First-principles data

MnS₈Ta₄ (No. 194) / r2SCAN meta-GGA / abs(m_spin) on Mn (SOC): 4.12 μ_B / total m_s (with SOC): 3.96 μB per formula unit
Au₄In₇Sr₃ (No. 12) / r2SCAN meta-GGA / d_NN(Au–In): 2.80 Å / d_NN(Sr–Au): 3.34 Å
Al₂GaZn (No. 194) / r2SCAN meta-GGA / spectral extent of optical hyperbolicity: 0.00 eV / average interband ε₂ between 800 and 2500 nm: 127
CeMnO₈P₂ (No. 164) / r2SCAN+U shifted to the HSE06 gap / refractive index n (λ → ∞): 2.21 / high-frequency dielectric constant: 4.88 / RI at 589 nm: 1.94 / optical anisotropy Δn in the long-wavelength limit: 0.174 / birefringence at 589 nm: 0.391 / E_onset (direct absorption, α = 1/μm): 1.15 eV
IrNZr₃ (No. 63) / r2SCAN meta-GGA / elastic stiffness C11: 253 GPa / elastic stiffness C12: 156 GPa / elastic stiffness C13: 130 GPa / elastic stiffness C22: 271 GPa / elastic stiffness C23: 127 GPa / elastic stiffness C33: 302 GPa
Ni2TiO4 (Fd-3m) / r2SCAN+U / average partial charge on nickel by Bader partitioning: 1.35 e / average partial charge on titanium by Bader partitioning: 2.27 e / average partial charge on oxygen by Bader partitioning: -1.25 e
GaIn₂Ir₂NiTi₃ (No. 38), 193Ir Mössbauer parameters / r2SCAN meta-GGA / δ(Ir) relative to metallic Ir: 1.02 mm/s
NiSi₂Tm (No. 63) / r2SCAN meta-GGA / elastic stiffness C11: 201 GPa / elastic stiffness C12: 101 GPa / elastic stiffness C13: 73.8 GPa / elastic stiffness C22: 215 GPa / elastic stiffness C23: 122 GPa / elastic stiffness C33: 235 GPa
PbThF6 (P2/c) / r2SCAN+rVV10 / electron occupation of the 5f subshell per thorium atom: 0.5 / mean energy of the filled thorium 5f states measured from the valence band edge: -2.53 eV / electron occupation of the 2p subshell per fluorine atom: 5.5 / mean energy of the filled fluorine 2p states measured from the valence band edge: -2.42 eV
InPd₁₅Sn₄ (No. 123) / r2SCAN meta-GGA / (ρλ)_max (worst transport axis): 27.1 ×10⁻¹⁶ Ω m²
In₃O₄ (No. 227) / r2SCAN meta-GGA / elastic stiffness C11: 193 GPa / elastic stiffness C12: 117 GPa / elastic stiffness C44: 33.8 GPa
YCuSi3 (P2/m) / r2SCAN meta-GGA / unscreened free-carrier plasma energy ħω_p: 3.21 eV / lowest principal unscreened plasma frequency: 2.00 eV / lowest volume plasmon energy E_p: 16.71 eV / percentage of solar radiation absorbed by an opaque slab: 43 % / T_vis of a 10 nm film: 19 % / spectral extent of optical hyperbolicity: 0.00 eV
FO₄SrTc (No. 12) / HSE06 hybrid DFT / computed minimum vertical gap between the valence and conduction bands: 4.71 eV / computed band gap including spin-orbit coupling: 4.65 eV
CaHfRh₄Si₄ (No. 123) / r2SCAN meta-GGA / plasma frequency ω_p: 3.10 eV / rms Fermi velocity ⟨v_F²⟩^(1/2): 5.29 ×10⁵ m/s / product of electrical resistivity ρ and carrier mean free path λ: 29.0 ×10⁻¹⁶ Ω m² / ħω_p,min: 2.73 eV / maximum plasma energy ħω_p: 3.27 eV / ρλ along the most favorable axis: 25.5 ×10⁻¹⁶ Ω m²
U3Np2PuN6 (C2/m) / r2SCAN meta-GGA / abs(m_spin) on Np (SOC): 2.73 μ_B / abs(m_spin) on Pu (SOC): 4.09 μ_B
Hf₃NTa₃ (No. 227) / r2SCAN meta-GGA / elastic stiffness C11: 278 GPa / elastic stiffness C12: 121 GPa / elastic stiffness C44: 55.4 GPa